Task: estimate the r2SCAN result for Ni substituting for Fe in W2FeB2 (space group P4/mbm) (1 in 6).
Answer: density of states within about 0.4 eV of the Fermi level 0.406 states/eV per atom, spin polarisation near the Fermi level -4.51 %, net spin moment of the cell 10.62 μB and largest spin moment on one atom 2.102 μB

Task: estimate the WC result for a substitutional zinc impurity at the aluminum site (12-fold site) in Al5RhZr (space group P4/mmm) (10% Zn doping).
Answer: density of states within about 0.4 eV of the Fermi level 0.271 states/eV per atom

Q: What does SG4 give for In2Pd9La (space group P4/mmm)?
A: The density of states within about 0.4 eV of the Fermi level is 0.703 states/eV per atom.

Q: What does r2SCAN give for a substitutional selenium impurity at the sulfur site in Sc3MgS (space group Pm-3m) (12.5% Se doping)?
A: The density of states within about 0.4 eV of the Fermi level is 0.786 states/eV per atom.

Q: What does HSE06 give for Ti4MgS8 (space group R-3m)?
A: The density of states within about 0.4 eV of the Fermi level is 0.357 states/eV per atom.

Q: What does AM05 give for a neutral vacancy on the scandium sublattice (next to 2 Co and 6 Ru) in CoRu5Sc6 (space group Immm) (periodic cell with 24 atoms)?
A: The density of states within about 0.4 eV of the Fermi level is 1.103 states/eV per atom.

Q: What does PBEsol give for V substituting for Ta in TaW2Mo3 (space group P4/mmm) (1 in 4)?
A: The density of states within about 0.4 eV of the Fermi level is 0.506 states/eV per atom.

Q: What does HSE12 give for Y7LuAsP3Te4 (space group C2) (middle pair)?
A: The density of states within about 0.4 eV of the Fermi level is 0.287 states/eV per atom.

Q: What does r2SCAN give for a substitutional sulfur impurity at the nitrogen site in WTi4C4N (space group R-3m) (1-in-4 replacement)?
A: The density of states within about 0.4 eV of the Fermi level is 0.340 states/eV per atom.

Q: What does PBEsol give for neutral interstitial tin in Sn2FeZr6 (space group P-62m) (periodic cell with 27 atoms)?
A: The density of states within about 0.4 eV of the Fermi level is 0.877 states/eV per atom.

Task: estimate the PBEsol result for In12La3Mg (space group P4/mmm).
Answer: density of states within about 0.4 eV of the Fermi level 0.454 states/eV per atom

Task: estimate the LAK result for PbFe2Ba3O9 (space group P-3m1).
Answer: density of states within about 0.4 eV of the Fermi level 0.152 states/eV per atom, spin polarisation near the Fermi level 45.52 % and largest spin moment on one atom 3.566 μB

Q: What does r2SCAN give for Te substituting for Se in RbCo2Se2 (space group I4/mmm) (1 in 10) (remark: doubtful: it relaxed to a cell whose proportions differ from the given one's by over 8%)?
A: The density of states within about 0.4 eV of the Fermi level is 0.389 states/eV per atom, the spin polarisation near the Fermi level is -55.43 %, the net spin moment of the cell is 24.95 μB and the largest spin moment on one atom is 2.258 μB.

Task: estimate the LDA result for a neutral vacancy on the scandium sublattice (next to 5 Ga and 2 Ge) in Ga3Sc4Ge (space group Pmm2) (periodic cell with 32 atoms).
Answer: density of states within about 0.4 eV of the Fermi level 0.751 states/eV per atom

Q: What does HSE06 give for Al8Zr3Y (space group P3m1)?
A: The density of states within about 0.4 eV of the Fermi level is 0.310 states/eV per atom.

Q: What does LDA (VWN) give for a neutral titanium-on-silver antisite defect in Al3AgTi2 (space group P3m1) (periodic cell with 24 atoms)?
A: The density of states within about 0.4 eV of the Fermi level is 0.815 states/eV per atom.

Q: What does HSE12 give for neutral interstitial strontium in RhSrAs (space group P63/mmc) (periodic cell with 24 atoms)?
A: The density of states within about 0.4 eV of the Fermi level is 0.412 states/eV per atom.

Q: What does PBEsol give for a substitutional platinum impurity at the ruthenium site (site 4 of 4) in ordered Ta0.75Nb0.25Ru (space group P4/mmm) (12.5% Pt doping)?
A: The density of states within about 0.4 eV of the Fermi level is 0.866 states/eV per atom.

Q: What does GFN1-xTB (tight binding) give for a neutral vacancy on the carbon sublattice (site 2 of 3) in Ge7Si2C3 (space group Cm) (periodic cell with 36 atoms)?
A: The density of states within about 0.4 eV of the Fermi level is 0.223 states/eV per atom.

Task: estimate the HSE06 result for a substitutional chlorine impurity at the carbon site in Nb2CN (space group P63/mmc) (1-in-8 replacement).
Answer: density of states within about 0.4 eV of the Fermi level 0.314 states/eV per atom

Task: estimate the HSE12s result for a neutral silicon-on-manganese antisite defect (next to 10 Mn and 2 Si) in Mn5Si (space group P-62m) (periodic cell with 36 atoms).
Answer: density of states within about 0.4 eV of the Fermi level 0.531 states/eV per atom

Task: estimate the PBEsol result for a neutral vacancy on the yttrium sublattice in Y2Ge2Bi (space group P4/mbm) (periodic cell with 30 atoms).
Answer: density of states within about 0.4 eV of the Fermi level 0.467 states/eV per atom

Task: estimate the HSEsol result for Mo6SrPS7 (space group P1) (near configuration) (remark: doubtful: the cells may differ in a second way, such as a distortion that only some of them made, so their differences needn't come from the stated change).
Answer: density of states within about 0.4 eV of the Fermi level 0.192 states/eV per atom

Q: What does r2SCAN+D3(BJ)-ATM give for a neutral vacancy on the palladium sublattice (site 2 of 3) in Pd5Mo (space group Cmmm) (periodic cell with 36 atoms)?
A: The density of states within about 0.4 eV of the Fermi level is 0.871 states/eV per atom.

Task: estimate the LDA result for a neutral vacancy on the lanthanum sublattice (site 1 of 3) in La5As4Bi (space group R-3m) (periodic cell with 40 atoms).
Answer: density of states within about 0.4 eV of the Fermi level 0.470 states/eV per atom

Task: estimate the r2SCAN+rVV10 result for As substituting for Se (site 3 of 3) in NbMoSe3Te (space group P-3m1) (1 in 18).
Answer: density of states within about 0.4 eV of the Fermi level 0.532 states/eV per atom

Q: What does LDA give for gamma2-Al8Mn5 (space group R3m) (remark: doubtful)?
A: The density of states within about 0.4 eV of the Fermi level is 0.763 states/eV per atom, the spin polarisation near the Fermi level is -18.24 % and the largest spin moment on one atom is 2.160 μB.

Task: estimate the SG4 result for Ge substituting for Ga in Ti2Ni4CdGa (space group P4/mmm) (1 in 4).
Answer: density of states within about 0.4 eV of the Fermi level 1.039 states/eV per atom

Task: estimate the mBEEF result for a substitutional nitrogen impurity at the carbon site (site 1 of 3) in NbZr4C5 (space group R-3m) (20% N doping).
Answer: density of states within about 0.4 eV of the Fermi level 0.236 states/eV per atom

Q: What does r2SCAN+SOC give for Ti2NAs (space group P63/mmc)?
A: The density of states within about 0.4 eV of the Fermi level is 0.355 states/eV per atom.

Task: estimate the PBEsol result for a neutral scandium-on-antimony antisite defect (site 1 of 3) in Sc4Sb3Se (space group Pmm2) (periodic cell with 32 atoms).
Answer: density of states within about 0.4 eV of the Fermi level 0.639 states/eV per atom

Q: What does r2SCAN give for a substitutional vanadium impurity at the niobium site in AuNb (space group Cmme) (1-in-16 replacement)?
A: The density of states within about 0.4 eV of the Fermi level is 0.621 states/eV per atom.